Formula  Space group  Functional  Result
CoPt2Zn  P4/mmm, #123  DFT (r2SCAN)  mean Bader charge (Co) 0.64 e; mean Bader charge (Pt) -0.63 e; mean Bader charge (Zn) 0.63 e
Sc2NiIr3Si4  P-4m2, #115  DFT (r2SCAN)  mean Bader charge (Sc) 1.68 e; mean Bader charge (Ni) -0.28 e; mean Bader charge (Ir) -2.56 e; mean Bader charge (Si) 1.15 e
C10H14N2O8P2Zn2  P21/c  r2SCAN+rVV10  mean Bader charge (N) -1.36 e; mean Bader charge (H) 0.16 e; mean Bader charge (Zn) 1.36 e; mean Bader charge (C) 0.20 e; mean Bader charge (P) 3.67 e; mean Bader charge (O) -1.45 e
Y2Pt3ZnGa4  P-4m2, #115  DFT (r2SCAN)  mean Bader charge (Y) 1.82 e; mean Bader charge (Pt) -1.59 e; mean Bader charge (Zn) 0.05 e; mean Bader charge (Ga) 0.27 e